Calculated properties

formula & system & method & remark & result \\
\hline
α-cristobalite SiO₂(101) with 4.9 Q3 silanols per nm² & etch step (*O)3Si(OH) + HF(g) + NH3(g) → (*O)2SiF(OH) + *OH + NH3(g) (HF breaking the Si-O back bond, with NH3 as the proton's relay), 1.63 nm² surface cell & ωB97M-V//r2SCAN+rVV10 with a CCSD(T) cluster correction & r2SCAN+rVV10 missed its lab check on barriers; a barrierless path may exist; a higher saddle may lie on the way; the saddle covers only a later part of the step & energy of the TS referenced to the separated reactants -0.47 eV \\
amorphous mixed oxide of indium, gallium and zinc in the atomic proportions 1:4:1 & Ga atom (with a share of the trapped electrons; neighbours O at 1.88, 1.90 and 1.91 Å; nearest metal Ga at 2.44 Å; 2.62 Å from the defect) at an O vacancy holding one H (charge -1; as H on metal; the missing O was bonded to 1 In, 2 Ga and 1 Zn; nearest metals Ga at 1.7 Å, Zn at 2.1 Å, In at 2.3 Å, Ga at 2.6 Å and Ga at 3.4 Å) & LAK ΔSCF on r2SCAN geometries & not checked against measurements; a learned potential made the glass; metals trap two of the electrons, and in HSE06 such forms are almost never as stable as charge +1; includes a lasting rearrangement of the glass; without the cell's charged background, about 0.2 eV higher per unit of positive charge & ΔE_B(Ga 2p) with respect to the pristine-film Ga average -0.36 eV \\
initially bare TiN(100), then modified (N replaced by O: 1.4 per nm²) & recoil ejection of O from the surface, kick along the outward normal to the O atom, which has 5 O-Ti bonds to the surface and lies 0.14 Å below the highest atom, 0.71 nm² cell at 0 K, one trajectory after a recoil of 8.929 eV & r2SCAN molecular dynamics & - & magnetization integrated over the atomic spheres of the O at 55.32 fs 1.13 μ_B; magnetization integrated over the atomic spheres of the O at 71.9 fs 1.20 μ_B \\
Al(CH3)2Cl adsorbed on Al-terminated Al3Ta(110) precovered with 8.6 Cl per nm² & 1.4 nm² cell & rev-vdW-DF2 & the surface itself rearranges; an adsorbed state may be short-lived; the layer has a lower arrangement that the search missed; may include a further rebuilding of the surface & shortest aluminum-aluminum bond from adsorbate to surface 2.62 Å; d(Al_ads–Ta_surf), shortest 2.90 Å; d(C_ads–Al_surf), shortest 2.14 Å; d(Cl_ads–Al_surf), shortest 2.37 Å; longest Al-C bond length in the adsorbate 2.27 Å; aluminum–chlorine bond length in the adsorbate 2.39 Å \\